We ran r2SCAN on an O atom (of a hydroxyl; neighbours Zn at 2.06 Å (which has 5 O), Ga at 2.11 Å (5 O), In at 2.49 Å (6 O); H at 0.970 Å; 0.97 Å from the defect) at interstitial H (charge -1; as a hydroxyl; nearest metals Zn at 2.5 Å, Ga at 2.5 Å, In at 2.7 Å, In at 2.8 Å and Ga at 3.0 Å) in amorphous In-Ga-Zn oxide (In:Ga:Zn = 3:2:1) (remark: such values missed their lab check; a learned potential made the glass; metals trap two of the electrons, and in HSE06 such forms are almost never as stable as charge +1) and found that its nuclear quadrupole coupling constant C_Q of ¹⁷O is -6.06 MHz and its quadrupolar asymmetry parameter ηQ is 0.53.
When the aqueous cleavage of the Ge-Ge bond of Ge(GeH3)(OH)2-GeH3 (a cluster model of germanium) by acid hydrolysis with H3O⁺ (direct mechanism with no adduct intermediate, 3 additional explicit waters, etchant concentration 1 mol/L) is calculated with PBE0-D3(BJ)/SMD//B3LYP-D4 (remark: this method missed its lab check; probably too high, as the hydronium must stay beside the bond; ωB97M-V's barriers for Ge and SiGe are far above those from measured etch rates), the maximum Gibbs energy rise from the reactants or any minimum to a later transition state at 25 °C is 170.7 kJ/mol and the common logarithm of the transition-state theory (TST) rate per bond per second in 1 molar etchant at 25 °C is -17.1.
When gaseous GeMe(NH2) (name: amido(methyl)germanium) is calculated with r2SCAN-D4//ωB97X-D3(BJ) (remark: not checked against measurements), the ionisation energy (vertical) is 8.41 eV and the adiabatic IE is 8.04 eV.
When wurtzite Al₀.₇₅Sc₀.₂₅N containing 12.5 at.% gadolinium relative to total cations (0 GPa, one Al₃₀Sc₁₂Gd₆N₄₈ quasirandom supercell, spatially uniform +P to −P switching through P6_3/mmc) is calculated with PBEsol (remark: the same calculation in r2SCAN+rVV10 missed its lab check; real films switch at far lower fields), the intrinsic Ec from the steepest slope of the path (forward) is 12.6 MV/cm and the intrinsic coercive field for backward switching, from the steepest slope of the energy path is 13.0 MV/cm.